Computed values

m-hafnium oxide, Pd dopant on a Hf site, charge -3, spin 1/2, about C1 symmetry, nucleus: O with 3 Hf at 2.05 to 2.17 Å and 1 Pd at 2.12 Å, 2.12 Å from the atom with the most spin by r²SCAN on HSE06 geometries => quadrupole coupling eQVzz/h of ¹⁷O -0.94 MHz, net spin on the atom (in its Voronoi cell) 0.039 electrons
alpha-quartz SiO2 (P3221), Hf on Si's site next to interstitial Na, charge 0, spin 1/2, about C1 symmetry, nucleus: O with 2 Si at 1.61 Å, 3.35 Å from the atom with the most spin by r²SCAN on HSE06 geometries (remark: this charge is never the stable one) => quadrupole coupling eQVzz/h of ¹⁷O -5.30 MHz, net spin on the atom (in its Voronoi cell) 0.045 electrons